DFT results

Compound  Space group  Case  Method  Remark  Result
Al2SbAs  Cmmm  1 + 1 superlattice  r2SCAN+D4  doubtful  electron effective mass 0.22 m₀
Ti4WRu3  P4/mmm  -  BLYP+SOC  -  density of states N(E) averaged over approximately EF ± 0.4 eV 0.575 states/eV per atom
ZrTiNb4Cd2  P-4m2  superlattice with a 1 + 1 repeat  SevenNet-l3i5 (machine-learned potential)  -  cell volume per atom 19.3 Å^3/atom
Hf3Zr3FeSe2  P31m  2 + 2 superlattice  HSE12  -  density of states N(E) averaged over approximately EF ± 0.4 eV 0.351 states/eV per atom